First-principles data

formula & space group & theory & formation energy from the elements [eV per atom] & observed \\
\hline
MgCa$_3$Si$_2$O$_8$ & C2/c & r2SCAN meta-GGA & -3.3 & MgCa3Si2O8 (merwinite, P21/c): formation enthalpy -4567.7 kJ/mol, or -3.3815 eV/atom (298 K) \\